According to DFT (r2SCAN), a Zn atom (bonded to 4 O; 2.37 Å from the defect) at an O vacancy holding one H (charge -1; as H on metal; the missing O was bonded to 1 Ga and 2 Zn; nearest metals Ga at 1.6 Å, Zn at 2.4 Å, Zn at 2.8 Å, Zn at 3.3 Å and Ga at 3.3 Å) in low-density a-InGaZnO4 (ρ = 5.53 g/cm³) (remark: not checked against measurements; a learned potential made the glass; metals trap two of the electrons, and in HSE06 such forms are almost never as stable as charge +1; without the cell's charged background, about 0.2 eV higher per unit of positive charge; with the core hole its sign may differ) has a Zn 1s binding energy shift without final-state effects, relative to the Zn average in the defect-free film of 0.10 eV and a defect-induced initial-state shift in the Zn 1s binding energy of the same atom of 0.30 eV.

According to DFT (r2SCAN), a Zn atom (bonded to 4 O; 2.50 Å from the defect) at interstitial H (charge +1; as a hydroxyl; nearest metals In at 2.4 Å, Zn at 2.5 Å, In at 2.6 Å, Zn at 2.9 Å and In at 3.2 Å) in In-Zn-O in the amorphous phase (In:Zn at. ratio 5:1) (remark: not checked against measurements; a learned potential made the glass; without the cell's charged background, about 0.2 eV higher per unit of positive charge; with the core hole its sign may differ) has a Zn 1s binding energy shift without final-state effects, relative to the Zn average in the defect-free film of 0.08 eV and a defect-induced initial-state shift in the Zn 1s binding energy of the same atom of 0.22 eV.

At the DFT (r2SCAN) level, a Zn atom (bonded to 4 O; 3.18 Å from the defect) at interstitial H (charge -1; as H on metal; nearest metals Zn at 1.7 Å, Zn at 1.7 Å, Zn at 2.9 Å, In at 2.9 Å and Zn at 3.1 Å) in In-Zn-O in the amorphous phase (In:Zn at. ratio 1:3) (remark: not checked against measurements; a learned potential made the glass; usually not the lowest form at this charge; without the cell's charged background, about 0.2 eV higher per unit of positive charge; with the core hole its sign may differ) shows a Zn 1s binding energy shift without final-state effects, relative to the Zn average in the defect-free film of -0.11 eV and a defect-induced initial-state shift in the Zn 1s binding energy of the same atom of -0.20 eV.

At the DFT (r2SCAN) level, a Zn atom (bonded to 3 O; to 4 O without the defect; 3.43 Å from the defect) at an O vacancy holding one H (charge -1; as H on metal; the missing O was bonded to 4 Zn; nearest metals Zn at 1.8 Å, Zn at 1.9 Å, Zn at 2.2 Å, Zn at 2.8 Å and Zn at 3.4 Å) in In-Zn-O in the amorphous phase (In:Zn at. ratio 1:5) (remark: not checked against measurements; a learned potential made the glass; it may ionize in a larger cell; metals trap two of the electrons, and in HSE06 such forms are almost never as stable as charge +1; without the cell's charged background, about 0.2 eV higher per unit of positive charge; with the core hole its sign may differ) shows a Zn 1s binding energy shift without final-state effects, relative to the Zn average in the defect-free film of 1.03 eV and a defect-induced initial-state shift in the Zn 1s binding energy of the same atom of 0.75 eV.

According to DFT (r2SCAN), a Zn atom (bonded to 4 O; 3.97 Å from the defect) at an O vacancy (charge +2; the missing O was bonded to 2 In and 2 Zn; nearest metals Zn at 2.1 Å, In at 2.1 Å, In at 2.5 Å, Zn at 2.7 Å and Zn at 3.3 Å) in a-In–Ga–Zn–O with cation ratio In:Ga:Zn = 1:1:2 (remark: not checked against measurements; a learned potential made the glass; without the cell's charged background, about 0.2 eV higher per unit of positive charge; with the core hole its sign may differ) has a Zn 1s binding energy shift without final-state effects, relative to the Zn average in the defect-free film of 0.14 eV and a defect-induced initial-state shift in the Zn 1s binding energy of the same atom of 0.23 eV.

At the DFT (r2SCAN) level, a Zn atom (bonded to 4 O; 3.90 Å from the defect) at an O vacancy (charge 0; the missing O was bonded to 2 In and 2 Zn; nearest metals In at 1.8 Å, In at 2.2 Å, Zn at 2.4 Å, Zn at 3.0 Å and Zn at 3.4 Å) in a-In–Ga–Zn–O with cation ratio In:Ga:Zn = 1:1:4 (remark: not checked against measurements; a learned potential made the glass; it may ionize in a larger cell; with the core hole its sign may differ) shows a Zn 1s binding energy shift without final-state effects, relative to the Zn average in the defect-free film of 0.21 eV and a defect-induced initial-state shift in the Zn 1s binding energy of the same atom of 0.11 eV.

At the DFT (r2SCAN) level, a Zn atom (with a share of the trapped electrons; neighbours O at 1.98, 2.00 and 2.07 Å; nearest metal Ga at 2.35 Å; 5.37 Å from the defect) at an O vacancy holding one H (charge -1; as H on metal; the missing O was bonded to 2 Ga and 1 Zn; nearest metals Zn at 1.6 Å, Ga at 1.8 Å, Zn at 3.0 Å, Ga at 3.2 Å and Zn at 3.3 Å) in Ga-Zn-O in the amorphous phase (Ga:Zn at. ratio 1:2) (remark: not checked against measurements; a learned potential made the glass; metals trap two of the electrons, and in HSE06 such forms are almost never as stable as charge +1; without the cell's charged background, about 0.2 eV higher per unit of positive charge; with the core hole its sign may differ) shows a Zn 1s binding energy shift without final-state effects, relative to the Zn average in the defect-free film of 0.55 eV and a defect-induced initial-state shift in the Zn 1s binding energy of the same atom of 0.34 eV.

According to DFT (r2SCAN), a Zn atom (bonded to 4 O; 2.53 Å from the defect) at interstitial H (charge -1; as a hydroxyl; nearest metals Zn at 2.4 Å, Zn at 2.5 Å, In at 2.7 Å, Zn at 2.9 Å and Zn at 3.3 Å) in a-In–Ga–Zn–O with cation ratio In:Ga:Zn = 5:1:6 (remark: not checked against measurements; a learned potential made the glass; it may ionize in a larger cell; metals trap two of the electrons, and in HSE06 such forms are almost never as stable as charge +1; without the cell's charged background, about 0.2 eV higher per unit of positive charge; with the core hole its sign may differ) has a Zn 1s binding energy shift without final-state effects, relative to the Zn average in the defect-free film of 0.47 eV and a defect-induced initial-state shift in the Zn 1s binding energy of the same atom of 0.10 eV.

According to DFT (r2SCAN), a Zn atom (bonded to 4 O; 3.22 Å from the defect) at an O vacancy holding one H (charge +1; as H on metal; the missing O was bonded to 3 In and 1 Zn; nearest metals In at 2.1 Å, In at 2.3 Å, Zn at 2.3 Å, In at 2.4 Å and Zn at 3.2 Å) in a-In–Ga–Zn–O with cation ratio In:Ga:Zn = 4:2:3 (remark: not checked against measurements; a learned potential made the glass; without the cell's charged background, about 0.2 eV higher per unit of positive charge; with the core hole its sign may differ) has a Zn 1s binding energy shift without final-state effects, relative to the Zn average in the defect-free film of 0.29 eV and a defect-induced initial-state shift in the Zn 1s binding energy of the same atom of 0.00 eV.

At the DFT (r2SCAN) level, a Zn atom (bonded to 4 O; 3.69 Å from the defect) at an O vacancy holding two H (charge +2; as one H on metal and a hydroxyl; the missing O was bonded to 1 In, 1 Ga and 2 Zn; nearest metals Ga at 1.9 Å, Zn at 2.0 Å, Zn at 2.2 Å, In at 3.1 Å and Ga at 3.5 Å) in a-In–Ga–Zn–O with cation ratio In:Ga:Zn = 1:3:6 (remark: not checked against measurements; a learned potential made the glass; without the cell's charged background, about 0.2 eV higher per unit of positive charge; with the core hole its sign may differ) shows a Zn 1s binding energy shift without final-state effects, relative to the Zn average in the defect-free film of 0.14 eV and a defect-induced initial-state shift in the Zn 1s binding energy of the same atom of 0.10 eV.

At the DFT (r2SCAN) level, a Zn atom (bonded to 4 O; 3.18 Å from the defect) at an O vacancy holding one H (charge -1; as H on metal; the missing O was bonded to 1 In, 1 Ga and 1 Zn; nearest metals Zn at 1.5 Å, Ga at 1.6 Å, In at 2.4 Å, Ga at 3.1 Å and Zn at 3.3 Å) in amorphous In-Ga-Zn oxide (In:Ga:Zn = 1:3:2) (remark: not checked against measurements; a learned potential made the glass; the structure isn't a minimum in HSE06; metals trap two of the electrons, and in HSE06 such forms are almost never as stable as charge +1; without the cell's charged background, about 0.2 eV higher per unit of positive charge; with the core hole its sign may differ) shows a Zn 1s binding energy shift without final-state effects, relative to the Zn average in the defect-free film of 0.09 eV and a defect-induced initial-state shift in the Zn 1s binding energy of the same atom of 0.10 eV.

According to DFT (r2SCAN), a Zn atom (bonded to 4 O and 1 H; to 5 O without the defect; 1.95 Å from the defect) at an O vacancy holding one H (charge +1; as H on metal; the missing O was bonded to 1 In and 3 Zn; nearest metals Zn at 2.0 Å, In at 2.1 Å, Zn at 2.4 Å, Zn at 2.5 Å and Zn at 3.4 Å) in amorphous In-Ga-Zn oxide (In:Ga:Zn = 3:1:2) (remark: not checked against measurements; a learned potential made the glass; without the cell's charged background, about 0.2 eV higher per unit of positive charge; with the core hole its sign may differ) has a Zn 1s binding energy shift without final-state effects, relative to the Zn average in the defect-free film of 0.37 eV and a defect-induced initial-state shift in the Zn 1s binding energy of the same atom of 0.54 eV.